Simulation summary

compound  symmetry  system  functional  remark  result
Ge3SnSe2Te2  P4mm  -1.6% uniaxial strain along [110]  WC  -  calculated minimum vertical band gap 0.360 eV
orthorhombic Si<sub>2</sub>C<sub>3</sub>  Imma, #74  +2.4% (010) biaxial strain  r²SCAN+D3(BJ)-ATM  doubtful: the k-mesh, or the interpolation on it, may be too coarse  density of electronic states g(E) within roughly 0.2 eV on either side of the Fermi level 0.214 states/eV per atom
Na2SeO4  Cmcm  +1.5% uniaxial strain along [010], other dimensions held  PBEsol  -  average electron effective mass 0.55 mₑ
cubic Kr  Im-3m, #229  -  rVV10  -  mean atomic volume 42.7 Å^3/atom